DFT results

| Compound | Symmetry | Case | experimental value | Functional | Remark | Result |
|---|---|---|---|---|---|---|
| La2TaNbO8 | Cm | - | - | HSE06 | - | E$_{mix}$ (ref. LaTaO$_{4}$ and LaNbO$_{4}$, both Cmc21) 0.582 meV atom⁻¹ |
| PoI$_{4}$ | P$\bar{1}$, triclinic | S substituting for I (2-fold site), 1-in-24 replacement | - | r²SCAN+D3(BJ) | - | lattice constant a 7.378 Å; cell length b 8.153 Å; cell length c 7.948 Å; mean distance between the dopant and its 2 nearest neighbours 2.595 Å; ΔV/V (per-atom volumes) -1.594 % |
| Ba$_{4}$N$_{2}$HBr | R$\bar{3}$m, rhombohedral | neutral H vacancy, 32-site supercell | - | GW (G0W0@r²SCAN) | - | calculated maximum bandgap in the neighbourhood of the Fermi energy 1.265 eV; calculated gap between the highest occupied and lowest unoccupied levels 1.265 eV |
| GaAl$_{2}$P$_{3}$ | Cc, monoclinic | - | - | evGW@r²SCAN | - | calculated band-gap energy 2.51 eV |
| Ti$_{2}$IrSi$_{2}$ | C2/m, monoclinic | - | - | r²SCAN | - | lattice constant a 9.738 Å; cell length b 3.863 Å; cell length c 8.996 Å; theoretical density 7.658 g/cm³; avg. NN distance r$_{NN}$ 2.445 Å; conventional unit cell angle β 118.1 deg |
| (110)-oriented RhSn$_{4}$ surface | Ccce, orthorhombic | d$_{slab}$ = 5.5 Å | - | HSE06 | - | calculated band-gap energy 0.00 eV |
| Hf3TiSe4Te4 | P3m1 | Bi substituting for Se (site 3 of 4), 1 in 12 | - | HSE06+D3(BJ) | - | density of states N(E) averaged over approximately E$_{F}$ ± 0.4 eV 0.196 states/eV per atom |
| PtNi$_{2}$Al$_{3}$ | P4/mmm, tetragonal | Pb substituting for Al (14-fold site), 1-in-12 replacement | - | r²SCAN+SOC | doubtful | substitutional energy 3.00 eV |
| (001)-oriented Y$_{2}$Ge$_{3}$ surface | Immm, orthorhombic | d$_{slab}$ = 8.3 Å | - | r²SCAN | - | surface energy σ 1.82 J m⁻² |
| Si$_{2}$Te | Cmcm, orthorhombic | isolated sheet, layer count 3 | - | r²SCAN | - | WF 4.11 eV |
| PtIn2 | Fm-3m | Cd substituting for Pt, 25% Cd | - | WC | - | density of states N(E) averaged over approximately E$_{F}$ ± 0.4 eV 0.387 states/eV per atom |
| delafossite CuAlO$_{2}$ | R$\bar{3}$m, rhombohedral | Ru substituting for Al, 1-in-7 replacement | - | r²SCAN | - | total spin magnetic moment of the cell 1 μB; maximum site-projected spin moment 0.694 μB |
| ScCu$_{3}$Ga$_{2}$ | P6$_{3}$/mmc, hexagonal | - | - | OFR2 | - | density of states N(E) averaged over approximately E$_{F}$ ± 0.4 eV 0.363 states/eV per atom |
| Sc$_{5}$NO$_{5}$ | C2/m, monoclinic | neutral Sc vacancy (site 3 of 3), 33-site supercell | - | vdW-DF3-opt1 | - | density of states N(E) averaged over approximately E$_{F}$ ± 0.4 eV 0.199 states/eV per atom |
| InGa3Se3S | - | neutral S vacancy in a sheet, 48-atom cell | - | PBEsol | - | calculated maximum bandgap in the neighbourhood of the Fermi energy 1.014 eV; calculated gap between the highest occupied and lowest unoccupied levels 1.014 eV |
| RuRhAl$_{12}$ | Amm2, orthorhombic | neutral B at an interstitial site, 28-atom simulation cell, with respect to the elemental phases | - | mBEEF | doubtful: it includes the strain energy of another functional's geometry | defect formation enthalpy ΔH$_{f}$ 1.34 eV |
| ScPS$_{4}$ | - | Pb substituting for Sc in a sheet, 1-in-6 replacement | - | PBEsol | - | substitutional energy 4.73 eV |
| (010)-oriented La$_{3}$Co$_{2}$Ga$_{3}$ surface | C2/m, monoclinic | d$_{slab}$ = 6.5 Å | - | r²SCAN | - | density of states N(E) averaged over approximately E$_{F}$ ± 0.2 eV 0.747 states/eV per atom |
| Ga$_{2}$AlPSb$_{2}$ | I$\bar{4}$m2, tetragonal | Sn substituting for Sb, 1-in-10 replacement | - | HSE06 | - | calculated maximum bandgap in the neighbourhood of the Fermi energy 0.808 eV; calculated gap between the highest occupied and lowest unoccupied levels 0.000 eV |
| Rh$_{3}$Sn | Pm$\bar{3}$m, cubic | Sb substituting for Sn, 1-in-8 replacement | - | AM05 | - | density of states N(E) averaged over approximately E$_{F}$ ± 0.4 eV 1.117 states/eV per atom |
| V$_{4}$AuAlC$_{2}$ | P$\bar{6}$m2, hexagonal | - | - | HSE06 | - | density of states N(E) averaged over approximately E$_{F}$ ± 0.2 eV 0.369 states/eV per atom |
| V$_{6}$Ge$_{2}$P | P31m, trigonal | neutral O at an interstitial site, 27-site supercell | - | HISS | - | density of states N(E) averaged over approximately E$_{F}$ ± 0.4 eV 0.465 states/eV per atom |
| La3Ga4Cl | I4/mcm | - | - | r²SCAN | - | density of states N(E) averaged over approximately E$_{F}$ ± 0.4 eV 0.349 states/eV per atom |
| MoW3ReS9Te | Cm | - | - | HSEsol | doubtful | calculated band-gap energy 0.29 eV |
| (010)-oriented Ag$_{2}$GeSSe$_{2}$ surface | Cmc2$_{1}$, orthorhombic | d$_{slab}$ = 3.6 Å | - | PBEsol | - | conduction band minimum below the vacuum level 4.00 eV |
| YFBr2 | P63/mmc | sheet, 3 layers | - | rSCAN | - | VBM depth below vacuum 7.90 eV |
| MnRh | Pm-3m | neutral Rh vacancy, 32-atom cell, Mn-rich | - | r²SCAN | doubtful: it includes the strain energy of another functional's geometry | defect formation enthalpy ΔH$_{f}$ 1.25 eV |
| (100)-oriented ordered AlP$_{0.6}$Sb$_{0.4}$ surface | Imm2, orthorhombic | d$_{slab}$ = 6.1 Å | - | HSE06 | - | avg. NN distance r$_{NN}$ 2.407 Å; film thickness measured between the outermost atomic centers 4.770 Å; minimum interatomic distance 2.321 Å |
| Cu$_{2}$SiSe$_{3}$ | Cmc2$_{1}$, orthorhombic | - | Cu2SiSe3 (β, monoclinic, Cc): density = 5.15 g/cm³ | HSE06 | - | lattice constant a 11.64 Å; cell length b 6.777 Å; cell length c 6.408 Å; theoretical density 5.150 g/cm³; avg. NN distance r$_{NN}$ 2.316 Å; minimum interatomic distance 2.243 Å |
| HfTi$_{2}$Ru$_{2}$NiGa$_{2}$Al | Amm2, orthorhombic | - | - | AM05 | - | heat of formation -0.58 eV per atom |
| (110)-oriented TiTaMoAl surface | P4mm, tetragonal | d$_{slab}$ = 6.9 Å | - | r²SCAN+SOC | - | density of states N(E) averaged over approximately E$_{F}$ ± 0.2 eV 0.884 states/eV per atom |
| CaInN | P4/nmm, tetragonal | - | - | HSE06 | - | density of states N(E) averaged over approximately E$_{F}$ ± 0.2 eV 0.100 states/eV per atom |